{"compound": "ferrous oxide (FeO)", "space_group": "P63/mmc, hexagonal", "system": "spins parallel", "method": "MS-PBEl", "net magnetic moment [μB per atom]": 2.0}
{"compound": "Mn3Fe4", "space_group": "I4/mmm, tetragonal", "method": "r2SCAN meta-GGA", "net magnetic moment [μB per atom]": 1.7}
{"compound": "La2NiPtGa4Al8", "space_group": "I4/mmm, tetragonal", "method": "r2SCAN meta-GGA", "formation energy [eV per atom]": -0.7}
{"compound": "PtPdCuGa", "space_group": "P4mm, tetragonal", "method": "PET-OMAD-S (machine-learned potential)", "volume [Å³ per atom]": 14}
{"compound": "LaSeI", "space_group": "Pnma, orthorhombic", "method": "HSE06 hybrid DFT", "mean distance to the nearest neighbour [Å]": 3.046, "lattice constant a [Å]": 8.012, "lattice constant b [Å]": 4.577}
{"compound": "Pb4Sn3S7", "space_group": "Imm2", "system": "-4.5% uniaxial strain along [100], other dimensions held", "method": "HSE06 hybrid DFT", "calculated band gap [eV]": 0.0}
{"compound": "Ti6Al2O", "space_group": "Fm-3m, cubic", "method": "DFT-LDA", "remark": "doubtful: it includes the strain energy of another functional's geometry", "formation energy [eV per atom]": -0.9}
{"compound": "AgInSn", "space_group": "F-43m, cubic", "system": "on the lattice of CuInSn", "method": "DFT-LDA", "calculated band gap [eV]": 0.0}
{"compound": "Zr4Li", "space_group": "C2/m, monoclinic", "method": "r2SCAN meta-GGA", "density of states within about 0.2 eV of the Fermi level [states/eV per atom]": 1.028}
{"compound": "PbHg3S2Se2", "space_group": "Fmm2, orthorhombic", "method": "GGA-PBEsol", "bulk modulus [GPa]": 47}
{"compound": "KTlAu2I4", "space_group": "I222, orthorhombic", "system": "-3.6% biaxial strain in the (010) plane", "method": "PET-MAD-S 1.6 (machine-learned potential)", "energy relative to the unstrained cell [meV/atom]": 5.497, "mean in-plane stress, positive in tension [GPa]": -0.660}
{"compound": "Hf2Co6B", "space_group": "Fm-3m, cubic", "method": "TPSS", "remark": "doubtful: it includes the strain energy of another functional's geometry", "formation energy [eV per atom]": -0.4}
{"compound": "C4F6", "space_group": "R-3m", "system": "+3% biaxial strain in the (0001) plane, other dimensions held", "method": "SevenNet-l3i5+D3(BJ) (machine-learned potential)", "lowest optical phonon at the zone centre (negative if imaginary) [cm⁻¹]": -38.91}
{"compound": "NbMo8", "space_group": "I4/mmm, tetragonal", "system": "-0.5% biaxial strain in the (001) plane", "method": "r2SCAN meta-GGA", "calculated band gap [eV]": 0.0}
{"compound": "ZrTiVN3", "space_group": "P-3m1, trigonal", "system": "P-3m1 order with 33% unlike pairs", "method": "r2SCAN meta-GGA", "density [g/cm³]": 6.375, "mean distance to the nearest neighbour [Å]": 2.140, "lattice constant a [Å]": 3.066, "lattice constant c [Å]": 14.85}
{"compound": "CrNiF6", "space_group": "R-3, rhombohedral", "method": "r2SCAN meta-GGA", "largest spin moment on one atom [μB]": 1.824}